First-principles data

When the Ag_i defect in sphalerite-type CdTe is calculated with HSE06 + a hydrogenic model with r2SCAN's band mass (remark: a lower state may be missing; spin-orbit coupling matters here, and is left out; less sure for a partly filled d or f shell; this method missed its lab check), the donor level (+/0) above E_v is 1.56 eV and the donor level (+/0) below E_c is 0.01 eV.